Calculations on Pd substituting for Ni (site 1 of 2) in HfTaNi6 (P-6m2) (1 in 18) with DFT-PBEsol yield an electronic DOS in a window of about ±0.4 eV centered on the Fermi energy of 0.457 states/eV per atom.
Calculations on In₄Ga₄P₇As (Cm) with PET-OMAD-S (machine-learned potential) yield a ΔHf of -0.27 eV atom⁻¹.
Calculations on a (112̄0)-oriented surface of SrMgNiGa (R3m) (8.5 Å film) with HSE12s yield a calculated band gap Eg of 0.00 eV.
With DFT-PBEsol, we obtain for a (010)-oriented surface of Cd₄HgSe₂Te₃ (R3m) (6.7 Å film) an electron affinity (EA) of 4.00 eV.
Calculations on Cu2CdSnSe2Te2 (Fmm2) with DFT-PBEsol (remark: doubtful: the average over energy may be far from the value at the Fermi level itself, and can even change the other way) yield an electronic DOS in a window of about ±0.4 eV centered on the Fermi energy of 0.158 states/eV per atom.
With WC, we obtain for Br_S in YAgSSe (R3̄m) (1 in 8) a calculated maximum bandgap in the neighbourhood of the Fermi energy of 1.417 eV and a calculated gap between the highest occupied and lowest unoccupied levels of 0.000 eV.
With MS0, we obtain for In₂Al₃P₅ (C2) a calculated maximum bandgap in the neighbourhood of the Fermi energy of 2.222 eV and a calculated gap between the highest occupied and lowest unoccupied levels of 2.222 eV.
With DFT-PBEsol, we obtain for a (001)-oriented surface of MoPt₂ (Immm) (4.1 Å film) a work function φ of 5.72 eV.
Calculations on Y2PdPtAs2 (Pmc21) with MACE-MPA-0 (machine-learned potential) yield a Debye temperature from elastic constants of 261.1 K.
With r2SCAN+rVV10, we obtain for YTaN2O (Pnma) a CBM effective mass of 0.35 m0.
With DFT-PBEsol, we obtain for F_O (5-fold site) in Cs₃ReO₄ (Imm2) (1 in 16) a net spin magnetic moment per cell of 1 μB and a maximum atom-resolved spin moment of 0.409 μB.
Calculations on a (110)-oriented surface of V₂MoCr (Fm3̄m) (12.6 Å film) with DFT (LDA) yield a work function φ of 4.92 eV.